formula; symmetry; case; functional; substitution energy [eV]
NbSi3C4; P3m1, #156; vanadium replacing Nb, 1 of 4 replaced; DFT (r2SCAN); -0.6
beta-TiBr3; P63/mcm; Sn substituting for Ti, 1 in 6; PBE+D3(BJ); 2.0
GaAl2N3; P3m1, #156; Hg replacing Al (site 3 of 4), 1 of 16 replaced; MACE-MPA-0 (machine-learned potential); 6.7
ordered WS1.75Se0.25; P3m1, #156; Bi replacing S (site 7 of 7), 1 of 21 replaced; rev-vdW-DF2; 3.0